1. HfNbSe2Te2 (#12): r²SCAN+rVV10 shortest Nb–neighbor distance in the first coordination shell 2.632 Å, longest Nb bond length in the first coordination shell 2.809 Å
2. PtNb2Se6 (#12): r²SCAN+D3(BJ) shortest Nb–neighbor distance in the first coordination shell 2.602 Å, longest Nb bond length in the first coordination shell 2.741 Å
3. Nb2Mo3Se10 (Cm): r²SCAN+D3(BJ) shortest Nb–neighbor distance in the first coordination shell 2.529 Å, longest Nb bond length in the first coordination shell 2.615 Å
4. Ta8Nb3 (#12): DFT-r2SCAN shortest Nb–neighbor distance in the first coordination shell 2.823 Å, longest Nb bond length in the first coordination shell 2.871 Å
5. NbSn3S5Se3 (#8): DFT-r2SCAN shortest Nb–neighbor distance in the first coordination shell 2.424 Å, longest Nb bond length in the first coordination shell 2.788 Å
6. TaNbO5 (#6): DFT-r2SCAN shortest Nb–neighbor distance in the first coordination shell 1.871 Å, longest Nb bond length in the first coordination shell 2.257 Å
7. CuNbO3 (#14), +1.6% isotropic strain within the (100) plane: DFT-r2SCAN (remark: doubtful: two programs disagree under PBEsol) shortest Nb–neighbor distance in the first coordination shell 1.881 Å, longest Nb bond length in the first coordination shell 2.229 Å
8. TaNb2VO10 (#8): DFT-r2SCAN shortest Nb–neighbor distance in the first coordination shell 1.865 Å, longest Nb bond length in the first coordination shell 2.234 Å
9. Nb6FeBi2 (#189), (11-20)-plane biaxial strain: -4.5%, cell clamped out of plane: DFT-r2SCAN (remark: doubtful: the cells may differ in a second way, such as a distortion that only some of them made, so their differences needn't come from the stated change) shortest Nb–neighbor distance in the first coordination shell 2.408 Å
10. TaNb2MoC4 (#8): DFT-r2SCAN shortest Nb–neighbor distance in the first coordination shell 2.187 Å, longest Nb bond length in the first coordination shell 2.308 Å
11. KNbS3 (#38): DFT-PBEsol (remark: doubtful: the k-mesh, or the interpolation on it, may be too coarse) shortest Nb–neighbor distance in the first coordination shell 2.233 Å
12. TiNb11 (#65), uniaxially strained by -2% along [100]: DFT-r2SCAN (remark: doubtful: the k-mesh, or the interpolation on it, may be too coarse) shortest Nb–neighbor distance in the first coordination shell 2.809 Å